First-principles data

| Compound | Symmetry | Case | Functional | Remark | Density of electronic states g(E) within roughly 0.2 eV on either side of the Fermi level [states/eV per atom] |
|---|---|---|---|---|---|
| TaVC2 | P4/mmm | (110) surface, 8.6 Å film | revPBE+SOC | - | 0.514 |
| WGeSi(1 0 0) | #65 | 9.2 Å film | DFT (PBEsol) | doubtful | 0.527 |
| hcp ruthenium metal(0001) | #194 | 4.2 Å film | LDA (VWN) | - | 1.336 |
| silicon-II(0 0 1) | - | 10.6 Å film | DFT (PBEsol) | doubtful | 0.339 |